3R delafossite YCuO2, aluminum at the copper position (Al_{Cu}), substitution level 1/7 by hybrid DFT (HSE06) → cell length a 3.540 Å, cell parameter along the c axis 16.91 Å, average of the 2 shortest interatomic distances from the doping site 1.740 Å, relative change in mean atomic volume -0.086 %
CsHgAlF6 (P312), neutral fluorine self-interstitial (F_{i}), 27-atom host supercell by DFT (r2SCAN) → maximum host-atom displacement 0.564 Å
Mg2GeSi2O8 (C2/m), neutral vacant magnesium site (Va_{Mg}), 26-atom cell, chemical potentials of the pure elements by DFT-PBEsol → defect formation enthalpy ΔH_f 8.91 eV
SnPt2SSe5 (P3m1), P substituting for S, 1 in 4 by rVV10 → DOS near E_F (about ±0.4 eV) 0.243 states/eV per atom
TiNb3C2N2(100) slab (I4/mmm), 4.4-Å-thick slab by DFT-PBEsol → work function 3.25 eV
In5AlAs3Sb3 (P3m1), neutral indium antisite on the antimony site (In_{Sb}) (site 2 of 3), 36-atom cell, chemical potentials of the pure elements by DFT (r2SCAN) → defect formation enthalpy ΔH_f 1.47 eV
Pt3Ni5 (P4/mmm) by DFT-PBEsol → shear sound speed (polycrystalline) 2.642 km/s, Debye temperature derived from elastic moduli 381.5 K
Cd3HgS2Se2 (R3m), lithium at the mercury position (Li_{Hg}), substitution level 1/4 by DFT (r2SCAN) → energy of substitution -1.04 eV
AgZnPSO3 (P1) by DFT (r2SCAN) (remark: doubtful) → directionally averaged hole effective mass (harmonic mean) 2.303 m_0
AgGaP2S6 (C2) by TASK → directionally averaged hole effective mass (harmonic mean) 0.943 m_0
Rh2Pd3 (R-3m) by mBEEF → calculated E_gap 0.00 eV
cubic perovskite BaFeO3, copper at the iron position (Cu_{Fe}), substitution level 1/7 by DFT (r2SCAN) (remark: doubtful: the cells may differ in a second way, such as a distortion that only some of them made, so their differences needn't come from the stated change) → energy of substitution 2.75 eV
B2 NiMn (Pm-3m), Ta substituting for Ni, 1 in 16 by r²SCAN+rVV10 → DOS near E_F (about ±0.4 eV) 0.437 states/eV per atom, spin polarisation in the vicinity of the Fermi level -24.13 %, total spin moment m_s of the cell 73 μ_B, maximum site-projected spin moment 3.862 μ_B
TiAgAl2(100) slab (I-4m2), 5.8-Å-thick slab by r²SCAN+SOC → work function 4.09 eV
W3P (C2) by SOGGA → DOS near E_F (about ±0.4 eV) 0.584 states/eV per atom
K5H3F2(010) slab (C2/m), 3.8-Å-thick slab by SevenNet-l3i5 (machine-learned potential) → E_surf 0.31 J/m²
CaRhN (P4/mmm), fluorine at the nitrogen position (F_{N}), substitution level 1/8 by PBEsol+DMFT → largest screened d-shell local moment in the paramagnetic phase 0.253 μ_B, largest unscreened (instantaneous) d-shell local moment 1.257 μ_B
AlN(110) slab (P4_2/mnm), 13.1-Å-thick slab by HLE17 → electron affinity 3.69 eV; vs measured: AlN (P63mc): electron affinity = 1.9 eV
KCO2H(100) slab (Cmcm), 11.7-Å-thick slab by HLE17 → electron affinity 3.51 eV
CaMg2Pd9 (P4/mmm) by hybrid DFT (HSE06) → DOS near E_F (about ±0.4 eV) 0.555 states/eV per atom
Bi3Te4 (Cmmm) by AM05 → DOS near E_F (about ±0.4 eV) 0.397 states/eV per atom
CsSc2F7 (Cmmm), lutetium at the scandium position (Lu_{Sc}), substitution level 1/8 by DSH → calculated largest eigenvalue gap in the neighborhood of the Fermi level 11.84 eV, calculated occupied-unoccupied gap 11.84 eV
In4Ga3Sb7 (I-4m2), aluminum at the gallium position (Al_{Ga}) (site 2 of 2), substitution level 1/6 by PBE0-1/3+SOC → calculated largest eigenvalue gap in the neighborhood of the Fermi level 1.157 eV, calculated occupied-unoccupied gap 1.157 eV
V5B2Ge (Fmmm), zinc at the germanium position (Zn_{Ge}), substitution level 1/4 by DFT-PBEsol (remark: doubtful: it relaxed to a cell whose proportions differ from the given one's by over 8%) → energy of substitution 2.27 eV